crystal  space group  system  theory  remark  result
K5AuBi2  R-3m  neutral Au on the Bi site, 32 atoms/cell  DFT (PBEsol)  doubtful: the moment doesn't fit the electron count, so bands are partly filled on this k-mesh  cell spin magnetic moment 1.606 μ_B; maximum spin magnetic moment on a single atom 0.087 μ_B
Zr3SiO8  I-42m  neutral vacant Zr site (8-fold site), 24 atoms/cell  DFT (r2SCAN)  -  cell spin magnetic moment 4 μ_B; maximum spin magnetic moment on a single atom 0.479 μ_B
beta-MgMoO4  -  Hf-for-Mo substitution (site 1 of 2), 1/4 substitution  DFT (r2SCAN)  -  cell spin magnetic moment 2 μ_B; maximum spin magnetic moment on a single atom 0.411 μ_B
monazite-type BiPO4  P21/c  Mo-for-P substitution, 1/4 substitution  DFT (r2SCAN)  -  cell spin magnetic moment 1 μ_B
Cd6S5Se  C222  P-for-S substitution (site 2 of 3), 1/10 substitution  DFT (PBEsol)  doubtful  cell spin magnetic moment 0.260 μ_B; maximum spin magnetic moment on a single atom 0.089 μ_B
Zn3Ta2O8  C2/c  Sb-for-Zn substitution (site 2 of 2), 1/6 substitution  DFT (PBEsol)  -  cell spin magnetic moment 1 μ_B; maximum spin magnetic moment on a single atom 0.126 μ_B
kesterite-type Cu2ZnGeTe4  -  Hf-for-Zn substitution, 1/4 substitution  DFT (r2SCAN)  doubtful  cell spin magnetic moment 0.370 μ_B; maximum spin magnetic moment on a single atom 0.155 μ_B
CdHg4Zn3S8  P3m1  neutral vacant Hg site (site 2 of 4), 48 atoms/cell  DFT (PBEsol)  doubtful: the moment doesn't fit the electron count, so bands are partly filled on this k-mesh  cell spin magnetic moment 0.653 μ_B; maximum spin magnetic moment on a single atom 0.091 μ_B
AuGaSe2  P42/m  I substituting for Se, 1 in 16  DFT (PBEsol)  doubtful: the moment doesn't fit the electron count, so bands are partly filled on this k-mesh  cell spin magnetic moment 0.522 μ_B; maximum spin magnetic moment on a single atom 0.066 μ_B
MgV4O10  P-1  Mo-for-vanadium substitution (4-fold site), 1/8 substitution  hybrid DFT (HSE06)  -  cell spin magnetic moment 5 μ_B; maximum spin magnetic moment on a single atom 1.733 μ_B
YVO4  I41/amd  Pt-for-vanadium substitution, 16.7% Pt-doped  LAK  -  cell spin magnetic moment 1 μ_B; maximum spin magnetic moment on a single atom 0.466 μ_B
LaMnF5  C2/c  neutral vacant F site (next to 1 Mn), 28 atoms/cell  DFT (PBEsol)  not the ground state  cell spin magnetic moment 19 μ_B; maximum spin magnetic moment on a single atom 4.291 μ_B
MnTa2F12  -  neutral vacant F site (site 6 of 6) in a sheet, 30 atoms/cell  optB88-vdW  -  cell spin magnetic moment 11 μ_B; maximum spin magnetic moment on a single atom 4.608 μ_B
Na4CoO4  P-1  neutral vacant O site (site 3 of 4), 36 atoms/cell  DFT (PBEsol)  not the ground state  cell spin magnetic moment 18 μ_B; maximum spin magnetic moment on a single atom 2.858 μ_B
CuPN2  I-42d  Mo-for-P substitution, 6.25% Mo-doped  HLE17  -  cell spin magnetic moment 1 μ_B
LiNbO3-type ZnTiO3  -  Ag-for-Zn substitution, 25% Ag-doped  optB88-vdW+U  -  cell spin magnetic moment 0.998 μ_B; maximum spin magnetic moment on a single atom 0.387 μ_B
Cs3RbCu2P2  Pm  neutral vacant Rb site, 32 atoms/cell  DFT (LDA)  doubtful: the moment doesn't fit the electron count, so bands are partly filled on this k-mesh  cell spin magnetic moment 0.739 μ_B; maximum spin magnetic moment on a single atom 0.030 μ_B
RbAgZnSe2  C2/m  Pb-for-Ag substitution, 1/6 substitution  vdW-DF-cx  -  cell spin magnetic moment 0.999 μ_B; maximum spin magnetic moment on a single atom 0.400 μ_B
Ba3Mn2CoO9  R3m  neutral vacant O site (site 2 of 3), 30 atoms/cell  DFT (r2SCAN)  -  cell spin magnetic moment 1.999 μ_B; maximum spin magnetic moment on a single atom 2.558 μ_B
K5PdO2Br  P4/mmm  neutral K interstitial, 36-atom cell  r²SCAN+rVV10  -  cell spin magnetic moment 1 μ_B; maximum spin magnetic moment on a single atom 0.024 μ_B
USeO5  P21/m  P substituting for O (site 1 of 3), 1 in 20  r²SCAN+D3(BJ)  -  cell spin magnetic moment 1 μ_B; maximum spin magnetic moment on a single atom 0.338 μ_B
BaMnP2Se8  P-3  Sb-for-P substitution, 1/6 substitution  DFT (PBEsol)  -  cell spin magnetic moment 8.962 μ_B; maximum spin magnetic moment on a single atom 2.610 μ_B
YSc3In2N6  C2  neutral Sc vacancy (site 3 of 3), 36-atom cell  r²SCAN+rVV10  -  cell spin magnetic moment 3 μ_B; maximum spin magnetic moment on a single atom 0.314 μ_B
In2Ga2AsSb3  Pm  Te-for-Sb substitution (site 3 of 3), 1/12 substitution  r²SCAN+D3(BJ)  doubtful: the moment doesn't fit the electron count, so bands are partly filled on this k-mesh  cell spin magnetic moment 0.556 μ_B; maximum spin magnetic moment on a single atom 0.047 μ_B
Mg3Zn4S2Se5  R3m  As-for-S substitution (next to 4 Zn), 1/6 substitution  r²SCAN+rVV10  -  cell spin magnetic moment 1 μ_B; maximum spin magnetic moment on a single atom 0.331 μ_B
Sr2PbO4-type Cd2SnO4  -  vanadium-for-Sn substitution, 1/4 substitution  PBEsol+SOC  -  cell spin magnetic moment 0.940 μ_B; maximum spin magnetic moment on a single atom 0.911 μ_B; highest atom-resolved orbital moment m_L in absolute value 0.029 μ_B
MoMn2Ga  P4/mmm  W-for-Mo substitution, 25% W-doped  optB88-vdW  doubtful  cell spin magnetic moment 2.049 μ_B
CaI2  R-3m  S substituting for I, 1 in 24  DFT (r2SCAN)  -  cell spin magnetic moment 1 μ_B
NaLuRuH6  F-43m  Hf-for-Lu substitution, 1/4 substitution  DFT (PBEsol)  doubtful: the moment doesn't fit the electron count, so bands are partly filled on this k-mesh  cell spin magnetic moment 0.549 μ_B; maximum spin magnetic moment on a single atom 0.073 μ_B
hilgardite-1A (Ca2H2B5O10Cl)  P1  neutral vacant H site (site 1 of 2), 40 atoms/cell  TASK  -  cell spin magnetic moment 1 μ_B; maximum spin magnetic moment on a single atom 0.547 μ_B
ordered Sr0.25Ca0.75O  Pm-3m  Bi-for-Sr substitution, 1/4 substitution  DFT (r2SCAN)  doubtful: the moment doesn't fit the electron count, so bands are partly filled on this k-mesh  cell spin magnetic moment 0.751 μ_B; maximum spin magnetic moment on a single atom 0.023 μ_B
K3AuSn4  Pmmn  neutral vacant Au site, 32 atoms/cell  DFT (PBEsol)  doubtful  cell spin magnetic moment 0.132 μ_B; maximum spin magnetic moment on a single atom 0.022 μ_B